First-principles data

Ag$_2$Ga$_2$TeS$_3$ (C2, #5) was studied in strained cells' stresses (r2SCAN), where its longitudinal modulus, as AMSET was given it equals 84 GPa. Within r2SCAN+rVV10, BaTeS3 (Pnma) is found to have a formation energy of -1.09 eV per atom. hcp Tm (20-21) was studied in r2SCAN+rVV10, where its work function equals 3.36 eV. Experiment gives Tm (hcp, P63/mmc) a work function of 3.12 eV (thermionic). Within r2SCANh, TiTaSbO$_6$ (Cc, #9) is found to have an electronic permittivity of 5.26, a lowest optical vibration at Γ of 68 cm⁻¹ and a highest vibration at Γ, with the longitudinal shift of 927 cm⁻¹.